{"compound": "Ag1 Au2 Pd3 Sn6", "space_group": "C2/m", "method": "PET-OMat-S (machine-learned potential)", "incompressibility [GPa]": 75}
{"compound": "Co3 Ir3 Nb1 W1", "space_group": "Amm2", "system": "Zn on the Co site (site 2 of 2), substituted fraction x = 1/12", "method": "HSE06", "density of states within about 0.4 eV of the Fermi energy [states/eV per atom]": 0.351, "spin polarization ratio near the Fermi energy [%]": 14.84, "total magnetization of the cell [μB]": 15.48, "highest spin moment of any atom [μB]": 1.994}